Computed values

With PET-OMAD-S+D3(BJ) (machine-learned potential), we obtain for Cd2PI (space group P3m1) a min. optical phonon freq. at Γ (imag. as negative) of 32.82 cm⁻¹.

With r²SCAN+rVV10, we obtain for the (010) face of TiGeO4 (space group Cmmm) (12.9 Å slab) (remark: doubtful: it includes the strain energy of another functional's geometry) a surface energy of 1.33 J/m2.

With SCAN, we obtain for ordered Sn0.5Ge0.5O2 (space group Cmmm) an atomic volume of 10.7 Å³/atom.

With PBE, we obtain for Ti6CN5 (space group C2/m) a formation energy per atom of -1.62 eV atom⁻¹.

With HSE06, we obtain for Zn3CdGe2Si2O12 (space group P1) a calculated E_gap of 4.43 eV.

With PBE, we obtain for Mg3SbAs (space group C2/m) an orientationally averaged effective hole mass (harmonic average) of 0.154 m₀, an arithmetic mean of the Voigt and Reuss shear moduli of 18.71 GPa, a Hill Young's modulus EH of 49.39 GPa, a highest phonon frequency at q = 0 for the cell used in the calculation of 305.5 cm⁻¹, a Voigt-Reuss-Hill Poisson ratio ν_VRH of 0.320 and a speed of sound (longitudinal, polycrystalline) of 4.373 km/s.

Experiment gives Mg0.5Zn0.5O (alloy) a band gap of 4.5 eV (film). Calculations on a neutral O-site vacancy (VO) (site 2 of 8) in ordered Mg0.5Zn0.5O (space group P3m1) (periodic cell with 48 atoms) with HSE06@PBE yield a calculated largest eigenvalue gap in the neighborhood of the Fermi level of 2.983 eV and a calculated energy of the lowest unoccupied state relative to the highest occupied state of 2.983 eV.

Calculations on ordered InP0.75As0.25 (space group Cm) with PBEsol yield a min. optical phonon freq. at Γ (imag. as negative) of 44.68 cm⁻¹.

With AM05, we obtain for neutral interstitial Ga (Ga_{i}) in Ga4Al2P5N (space group C2) (periodic cell with 36 atoms) a calculated energy of the lowest unoccupied state relative to the highest occupied state of 0.000 eV.

Calculations on the (11-20) surface of TiWCP (space group R3m) (4.7 Å film) with r2SCAN yield a work function Φ of 4.41 eV.

With PBE, we obtain for a neutral C interstitial in In3Te4 (space group Fd-3m) (28-atom cell) (remark: doubtful: the cells may differ in a second way, such as a distortion that only some of them made, so their differences needn't come from the stated change) a density of states N(E) averaged over approximately EF ± 0.4 eV of 0.242 states/eV per atom.

With rev-vdW-DF2, we obtain for a two-dimensional (2D) nanosheet of SnBiSbTe4 (space group R3m) (number of layers: 2) a calculated E_gap of 0.46 eV.

Calculations on N-site Se (SeN) (next to 4 Ti and 2 Zr) in ZrTiN (space group Cmmm) (1 out of 8) with LDA yield a density of states N(E) averaged over approximately EF ± 0.4 eV of 0.565 states/eV per atom.

Calculations on a thin film exposing the (100) face of chromium(III) phosphide (t ≈ 8 Å, outermost P atoms replaced with Sb) with PBE yield a total magnetic moment per atom of 0.12 μB/atom.

With MACE-MPA-0 (machine-learned potential), we obtain for In-site Si (SiIn) (next to 3 P and 1 Sb) in ordered InP0.5Sb0.5 (space group R3m) (1 out of 14) a substitutional energy of 1.19 eV.

With r2SCAN, we obtain for the (001) face of CaC2-type barium dioxide (13.5 Å slab) a CBM depth below vacuum of 1.81 eV.